Q: What does harmonic transition-state theory on optB88-vdW//rev-vdW-DF2 give for the reaction CH3OH* → CH2OH* + H* on Ru(0001) precovered with 1.3 COD per nm² (1.59 nm² cell, cod: 1,5-cyclooctadiene) (remark: the same calculation in rev-vdW-DF2 missed its lab check on clean surfaces' barriers; any barrier to entering the layer is left out)?
A: The log10 of the reactive sticking probability at 300 °C, assuming no blocking by the layer is -5.6.